Formula	Symmetry	System	Method	Result
gold tin selenide (AuSn2Se4)	Cc, monoclinic	-	r²SCAN+rVV10	volume-specific absorption cross-section σ_abs/V of a small sphere in H₂O (400–700 nm) 8.8 μm²/μm³; volume-specific absorption cross-section σ_abs/V of a small sphere in H₂O (700–1350 nm) 7.1 μm²/μm³
chromium americium oxide (CrAmO4)	I41/amd, tetragonal	-	DFT-HSE06	magnitude of the largest Am magnetic moment within atomic spheres 5.42 Bohr magnetons; magnitude of the largest Cr magnetic moment within atomic spheres 0.88 Bohr magnetons
CrLiP2S6	C2/c, monoclinic	-	DFT-HSE06	theoretical bandgap energy 3.04 eV
CuBaSbTe3	P21/m, monoclinic	-	DFT-HSE06	theoretical bandgap energy 1.05 eV
MgAlCrO4	Imma	-	r²SCAN+U shifted to the HSE06 gap	refractive index n along [100] at λ = 589 nm 1.82; b-axis refractive index at 589 nm 1.88; refractive index along the c axis at 589 nm 1.85
Mg6Ge2Si	Immm, orthorhombic	-	DFT-r2SCAN	average Bader volume per Mg atom 7.2 Å3; average Bader volume per Ge atom 49.7 Å3; average Bader volume per Si atom 49.8 Å3
silver zinc fluoride (AgZnF3)	Cmcm, orthorhombic	-	DFT-HSE06	theoretical direct band gap 3.80 eV; theoretical band gap including spin-orbit coupling 3.43 eV; theoretical lowest direct energy gap with spin–orbit effects 3.67 eV
Sc6Pt5Ag	Immm	-	DFT-r2SCAN	reflection dip wavelength λ_dip 430 nm; reflectivity at the dip wavelength 18 %
C19H18OS	P-1	-	r²SCAN+rVV10	⟨q_Bader⟩(C) 0.01 e; ⟨q_Bader⟩(H) 0.05 e; ⟨q_Bader⟩(O) -1.15 e; ⟨q_Bader⟩(S) 0.12 e
cesium molybdenum fluoride (Cs2MoF7)	C2/c, monoclinic	-	r²SCAN+U shifted to the HSE06 gap	long-wavelength index of refraction 1.60; high-frequency dielectric constant ε_∞ 2.57; refractive index at a wavelength of 589 nm 1.63; long-wavelength refractive-index anisotropy 0.039; Δn(589 nm) 0.041; direct-transition absorption onset at α = 1 × 10⁴ cm⁻¹ 5.04 eV
gadolinium tantalum oxide (GdTaO4)	Cmc21, orthorhombic	-	DFT-r2SCAN	⟨μ_spin(Gd)⟩ including induced moments 7 Bohr magnetons
ordered Sr0.5Ca0.5PdAl2	Amm2, orthorhombic	-	DFT-r2SCAN	bulk modulus B 57 GPa
SbO(AsO4)	P212121	-	DFT-r2SCAN	m_e*[100] 0.40 mₑ; conduction-band effective mass along c 0.43 mₑ; conduction-band effective mass along b 0.48 mₑ
SrLaIn4 intermetallic	F-43m, cubic	-	DFT-r2SCAN	occupation n_5d per La atom 2.3; band center ε_5d − E_F of occupied La states -1.71 eV; occupation n_4f per La atom 0.1; band center ε_4f − E_F of occupied La states -1.12 eV; occupation n_5s per In atom 1.1; band center ε_5s − E_F of occupied In states -5.48 eV
ZrNiPtZn intermetallic	I-4m2, tetragonal	-	DFT-r2SCAN	magnitude of m_s(Ni) with SOC 0.32 Bohr magnetons
Ag2GeSbTe4	P2/m	121Sb Mössbauer spectrum	r²SCAN+rVV10	Sb IS vs. InSb -4.88 mm/s; Sb Mössbauer quadrupole coupling constant e²qQ 0.51 mm/s; principal component of the electric field gradient at the antimony site -1.17 ×10²¹ V/m²; η_Q(Sb) 0.73